First-principles data

[DFT-HSE06] tau-Co20Al3B6, Br atom occupying a B lattice site, 1 in 6: density of states within about 0.4 eV of the Fermi level = 0.261 states/eV per atom, spin polarisation near the Fermi level = -24.25 %, largest spin moment on one atom = 1.825 μB
[DFT-r2SCAN] monoclinic Ag4Zn2Ga5 in C2/m, no. 12: lattice constant a = 19.62 Å, lattice constant b = 2.950 Å, lattice constant c = 6.497 Å, density = 8.248 g/cm³, mean distance to the nearest neighbour = 2.726 Å, β of the conventional cell = 102.7 °
[DFT-r2SCAN] trigonal CdZn2S2Te in P3m1, no. 156, (11-20) surface, 4.1 Å film: electron affinity = 3.3 eV
[rev-vdW-DF2] trigonal TaSn3Se8 in P-3m1, no. 164: density of states within about 0.4 eV of the Fermi level = 0.235 states/eV per atom
[PET-MAD-S 1.6 (machine-learned potential)] orthorhombic CsPbIBr2 (cesium lead iodide dibromide) in Pmn21, no. 31: shear modulus (Hill average) = 6.26 GPa, Young's modulus (Hill average) = 16.33 GPa, highest zone-centre vibration of the computed cell = 138.7 cm⁻¹, energy of mixing from CsPbBr3 and CsPbI3 in the Pnma structure = 8.892 meV/atom, Poisson's ratio (Hill average) = 0.305, longitudinal speed of sound in a polycrystal = 2.101 km/s
[AM05] hexagonal LaInAl in P-6m2, no. 187: density of states within about 0.2 eV of the Fermi level = 0.507 states/eV per atom, mean Fermi velocity = 5.023 10⁵ m/s
[DFT-PBEsol] orthorhombic Al5P2Sb3 in Imm2, no. 44, neutral vacant Sb site (site 2 of 2), 30-atom cell (remark: doubtful): net spin moment of the cell = 0.333 μB, largest spin moment on one atom = 0.034 μB
[PET-OMat-S (machine-learned potential)] orthorhombic Al8P6AsSb in Amm2, no. 38, neutral Sb self-interstitial, 32-atom cell, from the pure elements (remark: doubtful: the cell, or its vacuum, may be too small for this result): formation energy = 3.8 eV